First-principles data

xenotime terbium(III) phosphate | r2SCAN0 | B_0: 161 GPa